| Crystal | Space group | Case | Method | Remark | Result |
|---|---|---|---|---|---|
| SiC | P63mc, no. 186 | tin substituting for silicon at a double Shockley-type stacking fault on (0001), (6,2) in Zhdanov notation,, polytype 4H, Zhdanov numbers along the outward normal of the Si face, net charge 0 | r²SCAN (VASP) | - | relaxation volume (far from the fault) 9.6 Å³ |
| monoclinic HfO2 | P21/c | Si on Hf's site next to interstitial N, in its lowest form at each charge | DFT (r2SCAN) | not checked against measurements | relaxation volume (charge +2, Fermi level at the valence band top) 5.1 Å³; relaxation volume (charge +2, Fermi level at the conduction band bottom) 6.9 Å³ |